Computed values

1. tetragonal Cs2RbTl2Br7 [I4/mmm, no. 139]: r2SCAN+rVV10 computed band-gap energy (incl. SOC) 0.00 eV
2. Sr5Al2Sn5 [C2/m]: r2SCAN meta-GGA n(Al 3p) per atom summed over filled states 2.4, Al 3p-band center vs. E_F (occupied states) -2.78 eV, n(Sn 5s) per atom summed over filled states 1.6, Sn 5s-band center vs. E_F (occupied states) -7.06 eV, n(Sn 5p) per atom summed over filled states 3.5, Sn 5p-band center vs. E_F (occupied states) -1.75 eV
3. triclinic C23H13Cl2NO [P-1, no. 2]: r2SCAN+rVV10 shifted to the HSE06 gap refractive index for 589 nm light polarised at an angle of 34° to the b-axis 1.64, refractive index at 589 nm in a direction 10° from the a axis 2.31, refractive index n for 589 nm light polarised at 37° to the c axis 4.05
4. W8Ru [I4/mmm]: r2SCAN meta-GGA Bader volume averaged over W sites 15.6 Å³, Bader volume averaged over Ru sites 16.7 Å³
5. La2Zn2Sn3 [Cmcm]: r2SCAN meta-GGA maximum ρλ over the transport axes 60.8 ×10⁻¹⁶ Ω m²
6. NaCa2SbBr8 [P2/m]: r2SCAN+rVV10 electron effective mass m* 0.77 m0
7. triclinic C17H11BrN2 [P-1, no. 2]: r2SCAN+rVV10 mean net atomic charge of C from Bader analysis 0.11 e, mean net atomic charge of H from Bader analysis 0.07 e, mean net atomic charge of N from Bader analysis -1.32 e, mean net atomic charge of Br from Bader analysis -0.05 e
8. orthorhombic NbVSi [Pnma, no. 62]: r2SCAN meta-GGA L* value 77, CIELAB a* (+ red, − green) 2, CIELAB b* (+ yellow, − blue) 1, chroma (C*_ab) 2
9. tetragonal Ba2ScO3F [I4mm, no. 107]: r2SCAN meta-GGA shear modulus 46.1 GPa, Young's modulus (Y) 119 GPa, ν 0.29, density 5.52 g/cm3, bulk modulus (K) 94.3 GPa, elastic anisotropy (universal index) 0.34
10. tetragonal BaZn6Al2 [P4/mmm, no. 123]: r2SCAN meta-GGA shortest Zn–Al bond length 2.61 angstrom, distance between nearest zinc atoms 2.69 angstrom, shortest Ba–Al bond length 3.47 angstrom
11. rhombohedral Li4Y3PuTe8 [R-3m, no. 166]: HSE06 hybrid DFT computed band-gap energy 1.4 eV
12. La4GeSiSe2 [Imma]: r2SCAN+rVV10 ΔH_f -1.6 eV atom⁻¹
13. Mg2MnF6 [P42/mnm]: r2SCAN+U electron DOS mass m_de 0.34 m0, CB effective density of states at 300 K 4.9e+18 cm⁻³, energy of the next same-spin conduction band above the lowest conduction band 1.70 eV, energy offset to the CBM of the other spin channel 0.49 eV, hole effective mass m_p* 3.8 m0, hole DOS mass m_dh 14 m0
14. Cu17Mg7O24 [Pmm2]: r2SCAN shifted to the HSE06 gap n_∞ 2.36, electronic contribution to the dielectric constant 5.58, n at 589 nm 2.53, long-wavelength birefringence 0.744, birefringence Δn at 589 nm 0.956, Abbe no. 9.7
15. tetragonal LaScP [P4/nmm, no. 129]: r2SCAN meta-GGA Bader volume averaged over La sites 26.9 Å³, Bader volume averaged over Sc sites 13.4 Å³, Bader volume averaged over P sites 30.7 Å³
16. triclinic C14H13BrF4N2O [P-1, no. 2]: r2SCAN+rVV10 shifted to the HSE06 gap direct absorption edge (α = 1 μm⁻¹) 4.34 eV, computed absorption edge offset above E_g 0.26 eV, direct absorption edge (α = 10 μm⁻¹) 4.40 eV, direct optical absorption coefficient α at λ = 589 nm 0.00 per μm, limiting efficiency of a 0.5-micrometre-thick solar cell based on the direct absorption spectrum 0.0 %